First-principles data

Compound; Space group; Case; Functional; Remark; Result
Pt2Si2TiZr; #31; germanium-for-silicon substitution (Ge_Si) (next to 4 Pt, 3 Ti and 2 Zr), 1/8 substitution; r2SCAN meta-GGA; -; energy of substitution 0.59 eV
Zr4TaNbW2C8; P-1; -; GGA-PBEsol; -; formation energy per atom -0.66 eV atom⁻¹
AsIn3P2; #164; neutral phosphorus vacancy (V_P), 24-atom supercell; GGA-PBEsol; doubtful; density of states within about 0.4 eV of the Fermi energy 0.361 states/eV per atom
GaAl2N3; Pm; -; GGA-PBE; -; "a-axis lattice constant 5.446 Å; cell parameter along the b axis 3.149 Å; unit-cell edge length c 7.708 Å; density ρ 4.164 g/cm^3; average nearest-neighbour interatomic distance 1.913 Å; cell angle beta (conventional cell) 90.11 °"
Sn3Ge3Si4; Cm; neutral Sn vacancy (next to 4 Si), 30-atom cell, from the pure elements; MACE-MPA-0 (machine-learned potential); -; formation energy 0.70 eV
VMoS2Te2; P-6m2; As substituting for S, 12.5% As; DFT-LDA; -; density of states within about 0.4 eV of the Fermi energy 0.459 states/eV per atom
Au3Ir2Pt; #99; -; DFT-LDA; -; volume per atom 15.5 Å3/atom
C2Nb2TaTi; #156; hafnium-for-tantalum substitution (Hf_Ta), 1/4 substitution; GGA-PBE; -; density of states within about 0.4 eV of the Fermi energy 0.635 states/eV per atom